First-principles data

Q: What does MEAM (force field) give for MnCoNi [#156] (+1.5% isotropic strain within the (0001) plane)?
A: The energy difference ΔE with respect to the unstrained lattice is 4.627 meV per atom and the average in-plane stress (σ<sub>xx</sub> + σ<sub>yy</sub>)/2 (tensile > 0) is 4.245 GPa.

Task: estimate the PBE result for Zr<sub>2</sub>SiN<sub>4</sub> [#6] (remark: doubtful: it includes the strain energy of another functional's geometry).
Answer: enthalpy of formation -1.29 eV/atom